Compound & Symmetry & Theory & Formation energy [eV/atom] \\
\hline
Lu$_{2}$IrPd & P4/mmm & r2SCAN meta-GGA & -1.0 \\
CdHfF$_{6}$ & R-3 & r2SCAN meta-GGA & -3.5 \\